Computed values

- Mn2(SO4)3 (R3): r²SCAN+rVV10 formation energy -1.58 eV per atom; vs measured: Mn2(SO4)3 (phase not stated): formation enthalpy = -635 kcal/mol, or -1.62 eV/atom (298 K)
- Cu3Cs3Sb2 (#166): HSEsol volume 33.9 Å³ per atom